GGA-PBEsol gives HfAuAg(110) [P4/mmm, no. 123] (7.5 Å film) an electronic density of states near the Fermi level (within about 0.2 eV) of 0.601 states/eV per atom. GGA-PBEsol gives SrPt$_{2}$In$_{2}$(010) [C2/m, no. 12] (8.8 Å film) an electronic density of states near the Fermi level (within about 0.2 eV) of 0.533 states/eV per atom.